MoPd4Cu in Pmmm | r2SCAN meta-GGA | cell volume per atom: 14.4 A^3/atom
Hf3CuZn3 in Imm2, #44 | r2SCAN meta-GGA | cell volume per atom: 17.2 A^3/atom
CaNiAsH2 in P6_3/mmc, #194 | r2SCAN meta-GGA | cell volume per atom: 11.9 A^3/atom
NiRhIr2 in Pmm2, #25 | r2SCAN meta-GGA | cell volume per atom: 13.3 A^3/atom
Ba3AgSi2O8 in C2/m, #12 | r2SCAN meta-GGA | cell volume per atom: 15.1 A^3/atom
CoAl6Si2 in P-62m, #189 | r2SCAN meta-GGA | cell volume per atom: 15.1 A^3/atom
TlLaTiO4 in P4/nmm | r2SCAN+rVV10 | cell volume per atom: 14.9 A^3/atom
Lu3Cu3Ga8 in Immm | r2SCAN meta-GGA | cell volume per atom: 16.7 A^3/atom
CuSn2 in I4/mcm, #140 | r2SCAN meta-GGA | cell volume per atom: 20.8 A^3/atom
MgSb3 in Cmcm | r2SCAN+rVV10 | cell volume per atom: 28.1 A^3/atom
Zr4CuGa in I422, #97 | r2SCAN meta-GGA | cell volume per atom: 19.6 A^3/atom
La4CoNi2 in C2/m, #12 | r2SCAN meta-GGA | cell volume per atom: 26.0 A^3/atom